Calculated properties

[r²SCAN with HSE06 band edges] chalcopyrite CdSiAs2 (I-42d), Eu on Cd's site, in the growth that favours it most: formation energy with Fermi level in mid gap = 1.44 eV